Computed values

According to r²SCAN molecular dynamics, the recoil ejection of HfS from the surface of rearranged form of bare monoclinic HfO2(001), then modified (O replaced by S: 0.9 per nm²) (kick along the outward normal to the group HfS as a whole with ligands that it shared with its neighbours, which has 5 Hf-O and 2 S-Hf bonds to the surface and whose Hf lies 0.88 Å below the highest atom, 1.06 nm² cell at 0 K) (remark: not checked against measurements; the threshold for a recoil of one of its atoms alone could be quite different) has a threshold kick energy for the Hf to escape as HfO<sub>2</sub>S of 21.0 eV. At the RPBE on rescaled r²SCAN geometries level, a free-standing 1.32 nm thick (101) film of diplatinum silicide (Pt<sub>2</sub>Si) (I4/mmm) (12 atomic layers, Pt termination top and bottom, bulk-truncated d<sub>12</sub>(Pt–Si) = 0.82 Å) (remark: this method missed its lab check on elements' work functions) shows a Φ of 4.78 eV.